Calculated properties

Crystal	Symmetry	Case	Theory	Remark	Binding energy of interstitial H to the vacancy (positive if they attract, without zero-point energy) [eV]	Binding energy of interstitial H to the vacancy (positive if they attract, with zero-point energy from r2SCAN) [eV]
vanadium disilicide	P6₂22, no. 180	one H atom captured by the V monovacancy, H coordinated by 1 V and 2 Si	PBEsol on rescaled r²SCAN geometries	not checked against measurements	0.44	0.48